DFT-r2SCAN gives Sr2Cd2In6O12Te (Fmm2) a mean separation ⟨d⟩ between cadmium and its 3 closest neighbors of 2.219 Å.